Simulation summary

With LDA, we obtain for a 5-layer stack of BN in Ab Ca Ab Bc Ca stacking (sites lettered from the bottom, anions in capitals) (remark: not checked against measurements) a unit-cell parameter frozen at the single-layer value of 2.489 Å, a ΔV (top vacuum − bottom vacuum) of 295.2 mV and an out-of-plane polarization P_2D (positive upward) of 2.614 pC/m.
With LDA, we obtain for a 5-layer stack of MoS2 in AbA BcB CaC AcA CaC stacking (sites lettered from the bottom, anions in capitals) (remark: not checked against measurements) a unit-cell parameter frozen at the single-layer value of 3.120 Å, a ΔV (top vacuum − bottom vacuum) of -167.3 mV and an out-of-plane polarization P_2D (positive upward) of -1.481 pC/m.
With PBEsol, we obtain for a CuInP₂S₆ monolayer (CuInP₂S₆-type) (at -1% biaxial strain, relaxed from a polar start, dipole pointing up) (remark: not checked against measurements) an in-plane lattice parameter a of 5.988 Å, a thickness between the outermost atomic planes of 3.37 Å, an out-of-plane polarization P_2D (positive upward) of 3.650 pC/m, an electrostatic potential step ΔV (upper minus lower vacuum) of 0.413 V and a mean in-plane 2D stress (positive if tensile) of -0.99 N/m.
With optB86b-vdW, we obtain for a 4-layer stack of H-MoTe2 in AbA BaB AcA CaC stacking (sites lettered from the bottom, anions in capitals) (remark: not checked against measurements) a unit-cell parameter frozen at the single-layer value of 3.518 Å, an interlayer binding energy per interface of 25.73 meV Å⁻², a ΔV (top vacuum − bottom vacuum) of -56.6 mV and an out-of-plane polarization P_2D (positive upward) of -0.501 pC/m.
With r2SCAN+rVV10, we obtain for a 5-layer stack of WSe2 in AbA CaC AbA BaB AbA stacking (sites lettered from the bottom, anions in capitals) a unit-cell parameter frozen at the single-layer value of 3.303 Å.
Calculations on a 3-layer stack of GaS in AbbA BccB AbbA stacking (sites lettered from the bottom, anions in capitals) with optB86b-vdW (remark: not checked against measurements) yield a unit-cell parameter frozen at the single-layer value of 3.592 Å, an interlayer binding energy per interface of 19.22 meV Å⁻², a ΔV (top vacuum − bottom vacuum) of 0.0 mV and an out-of-plane polarization P_2D (positive upward) of 0.000 pC/m.
Calculations on an α-In₂Se₃-type In₂S₃ monolayer (at +2% biaxial strain, relaxed from a polar start, fourfold metal below and sixfold above) with r2SCAN (remark: not checked against measurements) yield an in-plane lattice parameter a of 3.966 Å, a thickness between the outermost atomic planes of 6.24 Å, a height of the middle anion above the metals' mean of 0.391 Å, an out-of-plane polarization P_2D (positive upward) of -13.94 pC/m, an electrostatic potential step ΔV (upper minus lower vacuum) of -1.575 V and a mean in-plane 2D stress (positive if tensile) of 2.20 N/m.
Calculations on a stack of MoS2, WS2 and WS2 (bottom to top) in AbA BaB CbC stacking (sites lettered from the bottom, anions in capitals, strained to a common lattice) with rev-vdW-DF2 (remark: not checked against measurements) yield an in-plane lattice parameter a of 3.168 Å, an interlayer binding energy per interface of 22.57 meV Å⁻², a ΔV (top vacuum − bottom vacuum) of 96.1 mV and an out-of-plane polarization P_2D (positive upward) of 0.851 pC/m.
With LDA, we obtain for a 4-layer stack of WS2 in AbA CaC AbA BaB stacking (sites lettered from the bottom, anions in capitals) (remark: not checked against measurements) a unit-cell parameter frozen at the single-layer value of 3.131 Å, a ΔV (top vacuum − bottom vacuum) of 0.7 mV and an out-of-plane polarization P_2D (positive upward) of 0.006 pC/m.
Calculations on a stack of α-In2Se3 (fourfold side up), α-In2Se3 (fourfold side down) and α-In2Se3 (fourfold side down) (bottom to top) in AcBbA BaAcB AbBcA stacking (sites lettered from the bottom, anions in capitals) with optB86b-vdW (remark: not checked against measurements) yield a unit-cell parameter frozen at the single-layer value of 4.047 Å.
Calculations on the AbA–BcB–CaC–BcB stacking configuration of 4-layer MoSe₂ (sites lettered from the bottom, anions in capitals) with LDA (remark: not checked against measurements) yield a unit-cell parameter frozen at the single-layer value of 3.244 Å, a ΔV (top vacuum − bottom vacuum) of -69.0 mV and an out-of-plane polarization P_2D (positive upward) of -0.611 pC/m.
Calculations on a bilayer of WSSe (S-W-Se from the bottom) on MoSSe (Se-Mo-S from the bottom) sliding from AbA BaB to AbA CbC stacking (sites lettered from the bottom, anions in capitals, strained to a common lattice) with rev-vdW-DF2 (remark: not checked against measurements) yield an in-plane lattice parameter a of 3.231 Å, a change in the electrostatic potential step (top vacuum minus bottom vacuum) of 4.2 mV and a switchable vertical polarization in 2D (half the absolute difference in areal dipole density between the two states) of 0.019 pC/m.
With r2SCAN+rVV10, we obtain for bilayer HfS₂ in antiparallel alignment as it slides from the AbC AcB to the AbC BaC configuration (at +4% biaxial strain, sites lettered from the bottom, anions in capitals) (remark: not checked against measurements) an a (constrained to the lattice constant of an identically strained monolayer) of 3.772 Å, a change in the electrostatic potential step (top vacuum minus bottom vacuum) of 9.2 mV, a switchable vertical polarization in 2D (half the absolute difference in areal dipole density between the two states) of 0.041 pC/m, a binding energy between the layers of 14.99 meV Å⁻², an E_barrier for interlayer sliding of 13.17 meV per unit cell and a sliding energy barrier per unit area of 1.069 meV Å⁻².
With LDA, we obtain for a vertical heterostructure of bottom MoSe₂ (AbA), middle WSe₂ (CaC) and top WSe₂ (AcA) monolayers (sites lettered from the bottom, anions in capitals, strained to a common lattice) (remark: not checked against measurements) an in-plane lattice parameter a of 3.250 Å, a ΔV (top vacuum − bottom vacuum) of 112.6 mV and an out-of-plane polarization P_2D (positive upward) of 0.997 pC/m.
With LDA, we obtain for a parallel bilayer of InSe sliding from AbbA BccB to AbbA CaaC stacking (under a vertical pressure of 1 GPa, sites lettered from the bottom, anions in capitals) (remark: not checked against measurements) a unit-cell parameter frozen at the single-layer value of 3.951 Å, a change in the electrostatic potential step (top vacuum minus bottom vacuum) of 37.1 mV, a switchable vertical polarization in 2D (half the absolute difference in areal dipole density between the two states) of 0.164 pC/m, an E_barrier for interlayer sliding of 33.91 meV per unit cell, a sliding energy barrier per unit area of 2.508 meV Å⁻² and a critical shear stress for interlayer sliding of 554 MPa.
Calculations on a stack of α-In2Se3-type Ga2Se3 (fourfold side down), α-In2Se3-type Ga2Se3 (fourfold side up) and α-In2Se3-type Ga2Se3 (fourfold side up) (bottom to top) in AbBcA BaCcB CbAaC stacking (sites lettered from the bottom, anions in capitals) with r2SCAN+rVV10 (remark: not checked against measurements) yield a unit-cell parameter frozen at the single-layer value of 3.776 Å, a magnitude of the electrostatic potential step across a lone α-In2Se3-type Ga2Se3 layer on this lattice of 1.285 V, an interlayer binding energy per interface of 16.46 meV Å⁻², a ΔV (top vacuum − bottom vacuum) of 1242.7 mV and an out-of-plane polarization P_2D (positive upward) of 11.003 pC/m.